Within transition-state theory on r2SCAN+rVV10, one Ar atom in Si44O66 model of amorphous SiOₓ with x = 1.5 (remark: not checked against measurements; the glass is a bond-switching model; uncertain by an order of magnitude or more; a real film may be far more permeable; in some cells the top is approximate, as no saddle converged) is found to have a log10 of the permeability in mol/(m s Pa) (dilute gas, 25 °C, median over 5 cells) of -35.9, a log10 of the permeability in mol/(m s Pa) (dilute gas, 200 °C, median over 5 cells) of -27.9, a log10 of the permeability in mol/(m s Pa) (dilute gas, 400 °C, median over 5 cells) of -23.9 and a log10 of the permeability in mol/(m s Pa) (dilute gas, 900 °C, median over 5 cells) of -19.7.
Within HISS, interstitial H near the interface of SiO2 on Si0.75Ge0.25(110) strained to Si (0.3 Å into the Si0.75Ge0.25 from interface 1, bonded to 2 Si at charge +1, bonded to 1 Si at charge -1) (remark: one site in one model; its rebonding leaves an atom further out short of a bond; the same calculation in HSE06 missed its lab check) is found to have an effective correlation energy U (charge 0) of -0.61 eV.
Within ωB97M-V/SMD//B3LYP-D4, the aqueous cleavage of the Si-O bond of Si(CH=CH2)(CH3)2-OSiH3 (a cluster model of a silylated oxide or low-k film) by OH⁻ (3 further explicit waters, etchant at 1 mol/L, associative path) (remark: this method missed its lab check) is found to have an electronic energy of the reactant complex relative to the separated reactants of -30.0 kJ/mol, an electronic energy of the first transition state relative to the separated reactants (Si-O forms) of -5.0 kJ/mol, an electronic energy of the intermediate relative to the separated reactants (adduct) of -22.0 kJ/mol, an electronic energy of the second transition state relative to the separated reactants (Si-O breaks) of -15.5 kJ/mol and an electronic energy of the product complex relative to the separated reactants of -69.3 kJ/mol.
An O atom (neighbours Zn at 1.89 Å (which has 4 O), In at 2.06 Å (6 O), In at 2.09 Å (6 O)) in amorphous In-Zn oxide (In:Zn = 1:2) (defect-free, quenched sample 5, 1 eV broadening, energy scale calibrated to ZnO's measured peak) was studied in LAK with a full core hole on r2SCAN geometries (remark: not checked against measurements; a learned potential made the glass), where its peak cross-section of the O K-edge absorption (1st of 3 peaks) equals 0.76 Mb, its peak cross-section of the O K-edge absorption (2nd of 3 peaks) equals 0.85 Mb and its peak cross-section of the O K-edge absorption (3rd of 3 peaks) equals 0.39 Mb.
CF2 on an otherwise clean Re(0001) surface (coverage 0.95 per nm², intact) was studied in r2SCAN+rVV10 (remark: at best metastable, as a reacted form is lower in r2SCAN+rVV10), where its shortest bond from adsorbate C to surface Re equals 2.09 Å, its shortest bond from adsorbate F to surface Re equals 2.26 Å and its largest change in C-F bond length on adsorption equals 0.213 Å.
gaseous Co(Me-amd)(HCOO) (Me-amd: N,N'-dimethylacetamidinate) was studied in PBE0-D3(BJ)//ωB97X-D3(BJ), where its energy of the doublet relative to the quartet equals 43.5 kJ/mol.
An O atom (neighbours In at 2.05 Å (which has 5 O), In at 2.07 Å (3 O), In at 2.19 Å (5 O); 2.92 Å from the defect) at an O vacancy with one H 3.3 Å away (charge 0; as H on metal; the missing O was bonded to 1 In, 1 Ga and 1 Zn; the metals nearest to the vacant site are In at 1.7 Å, Zn at 2.1 Å, In at 2.2 Å, Ga at 3.4 Å and In at 3.5 Å) in amorphous multicomponent oxide with In, Ga and Zn cations in a mole ratio of 2:1:2 was studied in LAK on r2SCAN geometries (remark: a learned potential made the glass; this form is never the stable one in HSE06), where its net s spin on the atom (in its PAW sphere) equals 0.004 electrons and its net p spin on the atom (in its PAW sphere) equals 0.080 electrons.
Within rev-vdW-DF2, SiHCl3 on Si-terminated PtSi(011) (cell axes b < a < c) pre-covered with 17.7 Pt/nm² (1.58 nm² cell) (remark: this method missed its lab check on clean surfaces; an adsorbed state may be short-lived; it may split as it lands) is found to have an adsorption energy (negative if bound) of -0.65 eV.
S on N's site next to Zr on Al's site in wurtzite AlN (P63mc) (charge -1, spin 1/2, about C1 symmetry, nucleus: Zr with 4 N at 2.13 to 2.50 Å and 1 S at 2.42 Å, part of the defect and with the most spin) was studied in DD-PBE0 on HSE06 geometries (remark: the ground state is unsure), where its net spin on the atom (in its Voronoi cell) equals 0.484 electrons.
The ligand transfer F* + SiCl(CH3)3 → Cl* + SiF(CH3)3, which hands Cl to a top Hf atom (originally bonded to 6 F) on amorphous-state HfF4 (1.39 nm² cell) was studied in rev-vdW-DF2//r2SCAN+rVV10 (remark: r2SCAN+rVV10 missed its lab check on barriers; one site of one small amorphous model), where its activation barrier (from the adsorbed state) equals 0.62 eV, its transition-state energy (relative to the separated reactants) equals -0.09 eV, its reverse barrier (from the adsorbed products) equals 0.81 eV and its overall barrier (largest rise from any state to a later one, desorption included) equals 0.76 eV.
A Ga atom (bonded to 5 O; 3.50 Å from the defect) at interstitial H (charge -1; as a hydroxyl; nearest metals Zn at 2.3 Å, Zn at 2.4 Å, Zn at 2.6 Å, Ga at 2.8 Å and Ga at 3.5 Å) in amorphous In-Ga-Zn oxide (In:Ga:Zn = 1:2:1) was studied in HSE06 on r2SCAN geometries (remark: such values missed their lab check; a learned potential made the glass; metals trap two of the electrons, and in HSE06 such forms are almost never as stable as charge +1; includes a lasting rearrangement of the glass), where its quadrupole coupling C_Q of ⁷¹Ga equals -19.3 MHz.
Within PBEsol on rescaled r2SCAN geometries, a freestanding 0.47-nm-diameter nanowire oriented along the [100] direction of orthorhombic intermetallic Cu3Al (Pmmn, orthorhombic) (with the a axis shorter than b, 6 atoms per repeat, as Al2Cu4, 300 K, current along the wire) (remark: not checked against measurements) is found to have a ballistic conductance (Fermi level shifted by -0.2 eV) of 3.97 G₀, a ballistic conductance (Fermi level shifted by -0.1 eV) of 4.00 G₀, a ballistic conductance (Fermi level shifted by +0.1 eV) of 4.78 G₀ and a ballistic conductance (Fermi level shifted by +0.2 eV) of 4.42 G₀.
Within DD-PBE0 on HSE06 geometries, K on Ga's site in beta-Ga2O3 (C2/m) (charge +2, spin 2, on the Ga site with 4 O at a mean 1.84 Å, about C1 symmetry, nucleus: O with 3 Ga at 2.00 to 2.04 Å and 1 K at 2.26 Å, 3.79 Å from the atom with the most spin) (remark: a lower, rearranged state exists; the ground state is unsure) is found to have an isotropic ¹⁷O hyperfine coupling a of -11.1 MHz, an axial ¹⁷O hyperfine coupling b (A∥ = a + 2b) of -31.1 MHz, a quadrupole coupling eQVzz/h of ¹⁷O of -13.0 MHz and a net spin on the atom (in its Voronoi cell) of 0.794 electrons.
Within B2GP-PLYP-D3(BJ)//ωB97X-D3(BJ), the gas-phase dissociative ionization e⁻ + Sn(dmae)2 → Sn(dmae)⁺ + dmae + 2 e⁻ (dmae: 2-dimethylaminoethoxo) (remark: not checked against measurements) is found to have a thermochemical threshold energy at 0 K of 9.52 eV.
Within DFT (r2SCAN), an O atom (bonded to 3 Ga; 3.45 Å from the defect) at an O vacancy holding one H (charge -1; as H on metal; the missing O was bonded to 3 Ga; nearest metals Ga at 1.7 Å, Ga at 1.8 Å, Ga at 2.2 Å, In at 3.2 Å and Ga at 3.4 Å) in indium gallium oxide (amorphous, 1 In per 5 Ga) (remark: not checked against measurements; a learned potential made the glass; metals trap two of the electrons, and in HSE06 such forms are almost never as stable as charge +1; without the cell's charged background, about 0.2 eV higher per unit of positive charge; with the core hole its sign may differ) is found to have an initial-state O 1s binding-energy shift (relative to its element's mean in the defect-free film) of 0.39 eV and an initial-state O 1s binding-energy shift (relative to the same atom without the defect) of -0.03 eV.
A surface O atom (bonded to 2 Hf, and to Ti of the adsorbate; level with the adsorbate-free surface's top heavy atom; one of 2 alike) beside the adsorbed product of the step TiCl3* → TiCl2* + Cl* (earlier: TiCl4 dissociates at its bond to Cl) on bare monoclinic-phase HfO2 (-111) substrate (coverage 0.76 per nm²) was studied in HSE06 ΔSCF on r2SCAN+rVV10 geometries (remark: its lab check passed, but had no case like this; the product may have lower forms), where its core-level O 1s binding energy (from the vacuum level of the adsorbate-free surface, calibrated to one measured line) equals 536.23 eV and its core-level O 1s binding-energy shift (relative to the substrate's own line) equals 0.75 eV.
RuCl2(CO)3* → RuCl2(CO)2* + CO* on C2H5/Ru(0001) (C2H5 precoverage = 3.9 nm⁻²) (1.02 nm² cell) was studied in optB88-vdW//rev-vdW-DF2 (remark: the same calculation in rev-vdW-DF2 missed its lab check on clean surfaces' barriers), where its activation barrier from the adsorbed reactant equals 0.47 eV, its energy of the transition state relative to the gas-phase reactant equals -3.88 eV and its energy of the transition state less that on the clean surface, both relative to the gas equals 0.67 eV.
polar orthorhombic (space group No. 29) HfO2 with Ca on 3.12% of cation sites, compensating V_O on 1.56% and uncompensated V_O on 1.56% of O sites (stress-free, one quasi-random Hf31CaO62 cell) was studied in hybrid DFT (HSE06) (remark: not checked against measurements), where its mean static permittivity (at fixed strain) equals 20.9, its mean optical permittivity equals 4.50, its static permittivity along the long axis a (at fixed strain) equals 18.4, its static permittivity along b (at fixed strain) equals 22.1 and its static permittivity along the polar axis c (at fixed strain) equals 22.1.
A pair made of C on the N site and S on the N site (C_N–S_N) in cubic boron nitride (charge +1, spin 1/2, about Cs symmetry, nucleus: S with 4 B at 1.79 to 1.81 Å, part of the defect, 2.5 Å from the atom with the most spin) was studied in DD-PBE0 on HSE06 geometries, where its quadrupole coupling eQVzz/h of ³³S equals -6.74 MHz and its net spin on the atom (in its Voronoi cell) equals 0.088 electrons.
Within PBEsol ΔSCF on r2SCAN geometries, an added N atom (bonded to 1 N at 1.40 Å and 3 Ti at 2.04 to 2.16 Å; in the electrode's outer plane) at interstitial N (in the electrode's outer plane) in a stack of TiN(001)/m-HfO2(010)/TiN(001) (+7.5 O/nm²) (remark: atoms' shifts narrowly missed their lab check; one small model of the interface; includes a wider rearrangement of the stack) is found to have a core-level N 1s binding energy (from the Fermi level, calibrated to one measured line) of 397.59 eV, a core-level N 1s binding-energy shift (relative to the mean line inside the electrode without the defect) of 0.30 eV, an initial-state part of the N 1s shift (relative to the mean line inside the electrode without the defect) of 0.04 eV and a final-state (screening) part of the N 1s shift (relative to the mean line inside the electrode without the defect) of 0.26 eV.
Within r2SCAN molecular dynamics, the recoil ejection of O from the surface of fluorinated bixbyite In2O3(111), with 3.4 bridging F per nm² (kick along the outward normal to the O atom, which has 4 O-In bonds to the surface and lies 1.83 Å below the highest atom, 1.78 nm² cell at 0 K, one trajectory after a recoil of 8.18 eV) is found to have a magnetic moment within the O's atomic spheres (at 5.48 fs) of 0.00 μB, a magnetic moment within the O's atomic spheres (at 11.25 fs) of 0.00 μB, a magnetic moment within the O's atomic spheres (at 16.58 fs) of 0.00 μB, a magnetic moment within the O's atomic spheres (at 24.33 fs) of 0.54 μB, a magnetic moment within the O's atomic spheres (at 34.35 fs) of 1.17 μB and a magnetic moment within the O's atomic spheres (at 46.35 fs) of 1.31 μB.
Pd on the B site (Pd_B) in monoclinic Al7BN8 (Cm, monoclinic) (an ordered alloy, in the growth that favours it most, with chemical potentials relative to the elements of -0.13 eV for Pd and -1.72 eV for B) was studied in r2SCAN with HSE06 band edges (remark: the host itself is unstable; the chemical potentials are unsure; not converged with the cell's size; not checked against measurements), where its formation energy with Fermi level in mid gap equals 2.20 eV.
Within rev-vdW-DF2//r2SCAN+rVV10, O3 adsorbed on GaN(0001), with H on three in four of the top Ga atoms (coverage 0.95 per nm², intact) (remark: not checked against measurements; the gap nearly closes, so it's sensitive to the cell and method; the slab has an unscreened polarization field; at best metastable, as a reacted form is lower in r2SCAN+rVV10; a bond of the surface opens) is found to have an adsorption energy (negative if bound) of -1.36 eV.
Interstitial Ag (Ag_i) in triclinic Ge4Se3S (P-1, triclinic) (an ordered alloy) was studied in r2SCAN+rVV10, where its Bader charge of the Ag atom (defect charge +1) equals 0.20 e and its Bader charge of the Ag atom (defect charge -1) equals 0.16 e.
Within PBEsol on r2SCAN geometries, W-site Be in amorphous W36Si14N50 (mean over sites) (remark: not checked against measurements; a learned potential made the glass) is found to have a substitution energy (against bulk Be and bulk W) of -0.79 eV.
Within HSE06 on r2SCAN geometries, a Zn atom (bonded to 4 O; to 5 O without the defect; 3.51 Å from the defect) at an O vacancy (charge +2; the missing O was bonded to 2 Ga and 1 Zn; nearest metals Zn at 2.0 Å, Ga at 2.4 Å, Ga at 3.0 Å, Zn at 3.5 Å and In at 3.6 Å) in amorphous In-Ga-Zn oxide (In:Ga:Zn = 1:4:1) (remark: such values missed their lab check; a learned potential made the glass) is found to have a quadrupole coupling C_Q of ⁶⁷Zn of 32.9 MHz.
A pair made of N on the O site and Sc on the Zr site (N_O–Sc_Zr) in monoclinic zirconium dioxide (P21/c, monoclinic) (charge -1, spin 1/2, on the O site with 4 Zr at a mean 2.21 Å, about C1 symmetry, nucleus: O with 4 Zr at 2.14 to 2.32 Å, 2.63 Å from the atom with the most spin) was studied in r2SCAN on HSE06 geometries (remark: this charge is never the stable one; in a test radical the isotropic part was over 25% off the all-electron value), where its isotropic ¹⁷O hyperfine coupling a equals -11.8 MHz and its axial ¹⁷O hyperfine coupling b (A∥ = a + 2b) equals -4.84 MHz.
Within r2SCAN+rVV10, the etch step (*Ge)SiI3 + H(g) → *Ge• + SiHI3(g) (H• breaking the last Si-Ge back bond, from the Si side) on Ge(111), with one H on each top Ge atom (1.25 nm² cell) is found to have a zero-point correction to the transition-state energy (relative to the separated reactants) of 0.17 eV, a zero-point correction to the adsorption energy before reaction of 0.02 eV and a zero-point correction to the reaction energy (from the separated reactants to the separated products) of 0.20 eV.
An In atom (neighbours O at 2.11, 2.16, 2.17, 2.17, 2.22 and 2.35 Å; nearest metal Zn at 2.95 Å; 3.39 Å from the defect) at an O vacancy with one H 2.4 Å away (charge 0; as H on metal; the missing O was bonded to 3 In and 1 Ga; the metals nearest to the vacant site are Ga at 1.6 Å, In at 2.3 Å, In at 2.5 Å, In at 3.6 Å and Ga at 3.8 Å) in amorphous multicomponent oxide with In, Ga and Zn cations in a mole ratio of 3:1:1 was studied in HSE06 on r2SCAN geometries (remark: not checked against measurements; a learned potential made the glass; it may ionize in a larger cell; this method's Ga and In couplings were 30 to 70% too small in two measured radicals; the isotropic part lacks core polarization; this form is never the stable one in HSE06), where its isotropic ¹¹⁵In hyperfine coupling equals 99.0 MHz, its principal ¹¹⁵In hyperfine value (smallest in size) equals 94.0 MHz, its principal ¹¹⁵In hyperfine value (middle in size) equals 94.0 MHz and its principal ¹¹⁵In hyperfine value (largest in size) equals 109 MHz.
TiO2 (I41/amd) (anatase structure, in tension along [001], other stresses relaxed) was studied in DFT (r2SCAN), where its true tensile stress (at 1% tensile strain) equals 1.19 GPa, its true tensile stress (at 2.5% tensile strain) equals 2.90 GPa, its true tensile stress (at 5% tensile strain) equals 5.62 GPa, its true tensile stress (at 7.5% tensile strain) equals 8.14 GPa, its true tensile stress (at 10% tensile strain) equals 10.6 GPa and its true tensile stress (at 12.5% tensile strain) equals 12.9 GPa.
Within DFT (r2SCAN), C diffusion along the Σ7 (111) twist grain boundary in fcc Cu (remark: this method missed its lab check) is found to have an activation energy including any defect formation (along [3-2-1]) of 0.78 eV, an activation energy including any defect formation (along [14-5]) of 0.78 eV, an activation energy in the easiest direction minus the bulk's of -0.38 eV and an activation energy in the easiest direction minus the bulk's, plus the segregation energy of -0.96 eV.
An O atom (bonded to 1 In and 3 Zn at 1.98 to 2.19 Å) in amorphous multicomponent oxide with In, Ga and Zn cations in a mole ratio of 5:1:6 (defect-free, quenched sample 6) was studied in DFT (r2SCAN) (remark: such values missed their lab check; a learned potential made the glass), where its quadrupole coupling C_Q of ¹⁷O equals 2.78 MHz and its field-gradient asymmetry η equals 0.76.